{"formula": "Sn₄Rh₃", "sg": "R3̄m", "xc": "PBEsol+DMFT", "largest persistent d-electron local moment in the paramagnet [Bohr magnetons]": 0.124, "largest instantaneous d-shell magnetic moment [Bohr magnetons]": 1.127, "effective mass enhancement": 1.083}
{"formula": "SrCaFeN2", "sg": "C2/m", "case": "-2.25% uniaxial strain along [100], other dimensions held", "xc": "PBEsol+DMFT", "largest persistent d-electron local moment in the paramagnet [Bohr magnetons]": 3.056, "largest instantaneous d-shell magnetic moment [Bohr magnetons]": 3.232}
{"formula": "Ni₃MnS₄", "sg": "P4̄3m", "xc": "PBEsol+DMFT", "largest persistent d-electron local moment in the paramagnet [Bohr magnetons]": 0.148, "largest instantaneous d-shell magnetic moment [Bohr magnetons]": 1.988, "effective mass enhancement": 1.344}
{"formula": "Ir₆FeW", "sg": "P4/mmm", "xc": "PBEsol+DMFT", "largest persistent d-electron local moment in the paramagnet [Bohr magnetons]": 2.367, "largest instantaneous d-shell magnetic moment [Bohr magnetons]": 2.672}
{"formula": "Al₂CrTa₃C₂", "sg": "P3m1", "case": "+3% isotropic strain within the (0001) plane", "xc": "PBEsol+DMFT", "largest persistent d-electron local moment in the paramagnet [Bohr magnetons]": 0.442, "largest instantaneous d-shell magnetic moment [Bohr magnetons]": 2.023, "effective mass enhancement": 1.203}
{"formula": "Al₂CoIr₂VTi₂", "sg": "I222", "xc": "PBEsol+DMFT", "largest persistent d-electron local moment in the paramagnet [Bohr magnetons]": 2.394, "largest instantaneous d-shell magnetic moment [Bohr magnetons]": 2.803}
{"formula": "TiVSTe3", "sg": "P3m1", "xc": "PBEsol+DMFT", "largest persistent d-electron local moment in the paramagnet [Bohr magnetons]": 1.581, "largest instantaneous d-shell magnetic moment [Bohr magnetons]": 2.289, "effective mass enhancement": 2.636}
{"formula": "hexagonal InNi₃", "case": "under 4 GPa pressure", "xc": "PBEsol+DMFT", "largest persistent d-electron local moment in the paramagnet [Bohr magnetons]": 0.171, "largest instantaneous d-shell magnetic moment [Bohr magnetons]": 0.999, "effective mass enhancement": 1.819}
{"formula": "Mo₃Se₂S₂", "sg": "C2/m", "xc": "PBEsol+DMFT", "largest persistent d-electron local moment in the paramagnet [Bohr magnetons]": 0.472, "largest instantaneous d-shell magnetic moment [Bohr magnetons]": 1.783, "effective mass enhancement": 1.284}
{"formula": "Al₂CoPt₂", "sg": "I4/mmm", "xc": "PBEsol+DMFT", "largest persistent d-electron local moment in the paramagnet [Bohr magnetons]": 1.605, "largest instantaneous d-shell magnetic moment [Bohr magnetons]": 1.849, "effective mass enhancement": 5.728}
{"formula": "Al₄Pt₂Ti", "sg": "R3̄m", "case": "(112̄0) in-plane biaxial strain of +1.5%, no out-of-plane cell relaxation", "xc": "PBEsol+DMFT", "largest persistent d-electron local moment in the paramagnet [Bohr magnetons]": 0.611, "largest instantaneous d-shell magnetic moment [Bohr magnetons]": 1.747, "effective mass enhancement": 1.366}
{"formula": "ZnCo", "sg": "Pmmn", "xc": "PBEsol+DMFT", "largest persistent d-electron local moment in the paramagnet [Bohr magnetons]": 0.615, "largest instantaneous d-shell magnetic moment [Bohr magnetons]": 1.490, "effective mass enhancement": 2.092}